BAl₄Sb₃As₂ (R3m, #160)
functional: SevenNet-0 (machine-learned potential)
remark: without LO-TO splitting
highest zone-center phonon: 508 cm-1

CdHg₃O₄ (Pm, #6), -1% (010) biaxial strain
functional: r²SCAN+D3(BJ)
longest distance from O to its first shell of neighbours: 2.153 Å
strain normal to the (010) plane: 1.288 %

Zn₂BC₂ (I4/mmm, #139)
functional: PET-OMat-S (machine-learned potential)
volume: 10.8 Å³/atom

BeH₂ (beryllium dihydride) (I4̄2d, #122), -1.2% axial strain in the [100] direction
functional: HSE06 hybrid DFT
calculated smallest direct gap: 7.078 eV

TaZrCN (Pmm2)
functional: r2SCAN meta-GGA
resistivity at 300 K: 28.2 μΩ cm

BaSrW₂O₈ (I4̄m2, #119)
functional: DFT (PBEsol)
lowest optical phonon at the zone centre (negative if imaginary): 52.71 cm⁻¹

Ga2B2N3As (Cm)
functional: PET-OMat-S (machine-learned potential)
lowest optical phonon at the zone centre (negative if imaginary): -200.0 cm⁻¹

Sn₅Ge₃ (P1, #1)
functional: HISS+SOC
volume: 26.6 Å³/atom

Sr₃Fe₂O₅ (Immm, #71), pressurized to 4 GPa
functional: r2SCAN meta-GGA
volume: 13.8 Å³/atom

TiNiGe (Pnma, #62), -1.5% (001) biaxial strain
functional: HSE06 hybrid DFT
calculated band gap: 0.00 eV

Ti₂SSe₂Te (P3m1, #156)
functional: r2SCAN meta-GGA
density of states within about 0.2 eV of the Fermi level: 0.322 states/eV per atom

NaRhS₂ (R3̄m, #166)
functional: HSE06 hybrid DFT
formation energy: -0.96 eV/atom

Cs₃Li₂I₅ (Imm2, #44)
functional: MS-PBEl
volume: 46.8 Å³/atom

Mg2Pt3As (R-3m)
functional: HSE06 hybrid DFT
density of states within about 0.2 eV of the Fermi level: 0.293 states/eV per atom

InAl3N4 (Pmm2)
functional: r²SCAN+D3(BJ)-ATM
lowest optical phonon at the zone centre (negative if imaginary): 144.1 cm⁻¹
mean electronic relative permittivity: 4.881
long-wavelength refractive index (mean over directions): 2.209

TaMoW₂ (Fm3̄m, #225)
functional: HSE06 hybrid DFT
lowest optical phonon at the zone centre (negative if imaginary): 175.0 cm⁻¹

Nb₂Pd₃ (Immm, #71)
functional: SevenNet-0 (machine-learned potential)
remark: without LO-TO splitting
highest zone-center phonon: 173 cm-1

Ag₂ZnSiS₂TeSe (Cm, #8)
functional: r²SCAN+SOC
electron effective mass: 0.16 m_e

Hf2TiSeS5 (P1)
functional: HSE03
calculated band gap: 1.09 eV

half-Heusler TiCoAs (F4̄3m, #216), pressurized to 12 GPa
functional: HSE06 hybrid DFT
calculated band gap: 1.88 eV

Ti₆O (P3̄1m, #162)
functional: DFT (PBEsol)
remark: without LO-TO splitting
highest zone-center phonon: 516 cm-1

SrMgPt₂Al (I4̄m2, #119)
functional: r2SCAN meta-GGA
density: 8.555 g/cm³
mean distance to the nearest neighbour: 2.734 Å
lattice constant a: 4.232 Å
lattice constant c: 11.47 Å
mean distance from the Sr site to its 16 nearest neighbours: 3.426 Å

Cd4Hg2S3Se3 (Cm)
functional: PET-OMAD-S (machine-learned potential)
shear modulus (Hill average): 14.84 GPa
Young's modulus (Hill average): 40.81 GPa
highest zone-centre vibration of the computed cell: 281.9 cm⁻¹
Poisson's ratio (Hill average): 0.375
longitudinal speed of sound in a polycrystal: 3.466 km/s
transverse speed of sound in a polycrystal: 1.552 km/s

LaHI₂ (R3m, #160)
functional: HSE06+D3
density: 5.354 g/cm³
mean distance to the nearest neighbour: 2.843 Å
lattice constant a: 4.211 Å
lattice constant c: 23.86 Å
mean distance from the I site to its 6 nearest neighbours: 3.256 Å